DFT results

According to r2SCAN+U, monoclinic magnesium niobium oxide (Mg₃Nb₂O₈) (C2/c, No. 15) has a shear modulus of elasticity of 72 GPa and an E-modulus of 186 GPa.
At the r2SCAN+U level, NiTeO3 (Pnma) shows an incompressibility of 114 GPa.
At the r2SCAN meta-GGA level, the (210) surface of orthorhombic hafnium iridium germanide (HfIrGe) (Pnma, No. 62) shows a vacuum work function of 4.45 eV.
At the r2SCAN0 level, monoclinic Dy₃O₃Sb (C2/m, No. 12) (remark: 4f levels left out) shows a calculated E_gap of 1.77 eV.
At the DD-r2SCANH with spin-orbit coupling level, Mg4Te3S (P-43m) shows a calculated E_gap of 3.39 eV.
At the r2SCAN meta-GGA level, trigonal calcium niobium oxide (Ca₄Nb₂O₉) (P-3c1, No. 165) shows an E_form of -3.23 eV per atom.
According to BSE on r2SCAN, Ca3Ga2P4 (C2/c) has a linear dichroism in P K-edge XAS of 0.12 Mb and a BSE depth of the lowest-energy P K-edge XAS peak below the CBM of -2.9 eV.
According to anisotropic Eliashberg theory in r2SCAN, monoclinic Mo-Pd compound MoPd₇ (C2/m, No. 12) (spin-orbit: if heavy) has a superconducting transition temperature from anisotropic Eliashberg theory in r2SCAN, including any correction for spin-orbit coupling of 0.0 K.
At the DD-RSH-CAM with spin-orbit coupling level, orthorhombic AsGePZn (I2₁2₁2₁, No. 24) shows a calculated E_gap of 1.65 eV.
At the r2SCAN, without spin-orbit coupling, over all directions level, triclinic yttrium zirconium oxide (Y₄Zr₃O₁₂) (P-1, No. 2) shows an electron effective mass m* of 1.75 mₑ.
According to isotropic Eliashberg theory in r2SCAN, Ti3PN (Cmcm) has a superconducting transition temperature from isotropic Eliashberg theory of 0.0 K.
According to r2SCAN+rVV10, the (0001) rhombohedral BiSb₂Se₄ surface (R-3m, No. 166) has a vacuum work function of 4.57 eV.
According to HSE06 hybrid DFT, chalcopyrite silver indium selenide has an E_form of -0.55 eV per atom. As measured, it has a formation enthalpy of -241.8 kJ/mol.
At the r2SCAN+U level, rhombohedral As₆Mn₂NiO₂₄V₃ (R3, No. 146) shows an incompressibility of 104 GPa.
According to r2SCAN meta-GGA, alpha-titanium aluminum carbide 312 has an electrical resistivity due to phonon scattering at 300 K in the direction of highest conductivity, calculated with r²SCAN of 12.36 micro-ohm cm.
At the r2SCAN meta-GGA level, the (20-1) surface of Hf4CuSi4 (C2/m) shows a vacuum work function of 4.34 eV.
At the vdW-DF3-opt2 level, trigonal tin ditelluride (SnTe₂) (P-3m1, No. 164) shows a net spin moment of 0.00 μ_B/atom.
According to r2SCAN meta-GGA, trigonal titanium gallium nitride (Ti₆Ga₂N) (P-3m1, No. 164) has an incompressibility of 138 GPa.
According to an optimally tuned hybrid with spin-orbit coupling, Ba3Sc4O9 (R-3m) has a calculated E_gap of 5.59 eV.
At the r2SCAN meta-GGA level, lanthanum hafnate pyrochlore shows a calculated density of 7.95 g/cm³, an energy relative to the most stable decomposition products of -69 meV/atom and an atomization energy per atom of 7.54 eV per atom. Measurements on it find a density of 7.84 g/cm³ (pyrochlore).
According to HSE06 hybrid DFT, orthorhombic barium tin telluride (Ba₂SnTe₃) (Pnma, No. 62) has a calculated E_gap of 1.29 eV.
At the r2SCAN+rVV10 level, the (010) surface of monoclinic diphosphorus triselenide (P₂Se₃) (P2₁/c, No. 14) shows a valence band maximum below the vacuum level of 5.65 eV.
According to r2SCAN+U, tetragonal strontium vanadium oxide (SrV₄O₉) (P4/n, No. 85) (remark: the crystal is unstable) has an energy release (−ΔE) for reaction with water ice of 1.32 eV per molecule.
At the strained cells' levels (r2SCAN, without spin-orbit coupling) level, orthorhombic Rb₂STe (Pnma, No. 62) shows a DP constant for holes of 1.3 eV.